Calculated properties

- monoclinic gallium oxide, fluorine on the oxygen site neighboring magnesium on the gallium site, charge state +1, S = 1/2, at the O site coordinated by 3 Ga (mean bond length 1.91 Å) and the Ga site coordinated by 6 O (mean bond length 2.00 Å), approximately C1 symmetry: DD-PBE0 on HSE06 geometries total net spin on fluorine atoms 0.00 electrons, total net spin on gallium atoms -0.01 electrons, total net spin on magnesium atoms 0.00 electrons, total net spin on oxygen atoms 1.02 electrons